First-principles data

formula, space group, method, result
Li2GeS3, Cc, LDA, orientationally averaged effective hole mass (harmonic average) 0.710 mₑ
HfSi2C3, "I-4m2, No. 119", r²SCAN, ΔH_f -0.18 eV atom⁻¹